When Pt4Ni3W [I4/mmm] is calculated with r2SCAN, the occupation n_5d per W atom is 4.8, the E_F-referenced center of mass of the occupied W 5d partial DOS is -4.11 eV, the occupation n_3d per Ni atom is 8.8, the E_F-referenced center of mass of the occupied Ni 3d partial DOS is -1.83 eV, the occupation n_5d per Pt atom is 8.9 and the E_F-referenced center of mass of the occupied Pt 5d partial DOS is -4.20 eV.